rhombohedral GaAg2PdY4 [R-3m, rhombohedral] | r2SCAN meta-GGA | lattice parameter along the a axis: 5.060 angstrom | cell parameter along the c axis: 24.83 angstrom | theoretical density: 6.764 g/cm^3 | average distance from each atom to its closest neighbor: 3.065 angstrom | shortest nearest-neighbor distance: 3.041 angstrom